vdW-DF run on TaW2Mo (space group F-43m) finished: atomic volume = 17 Å³ per atom
PET-OMat-S (machine-learned potential) run on LaLu4AgS8 (space group R3m) finished: atomic volume = 26 Å³ per atom